Computed values

Compound & Space group & System & Method & Remark & Result \\
\hline
wurtzite gallium nitride & - & complex formed by an As substitutional on N and an As substitutional on N (As_N–As_N), q = +1, S = 1/2, approximate Cs symmetry & DD-PBE0 on HSE06 geometries & - & total arsenic spin population 0.53 electrons; total gallium spin population 0.22 electrons; total nitrogen spin population 0.26 electrons \\
zinc blende gallium arsenide & F-43m & complex formed by a C substitutional on As and an As monovacancy (C_As–V_As), q = +1, S = 1/2, approximate Cs symmetry & DD-PBE0 on HSE06 geometries & this charge is never the stable one & total arsenic spin population 0.24 electrons; total carbon spin population 0.00 electrons; total gallium spin population 0.75 electrons \\